First-principles data

Compound	Space group	Theory	Remark	Formation energy referenced to the P3m1 phases of Nb2CSTe and Nb2CSeTe [meV/atom]
monoclinic Nb4C2SeSTe2	Cm	rev-vdW-DF2	doubtful: it includes the strain energy of another functional's geometry	0.778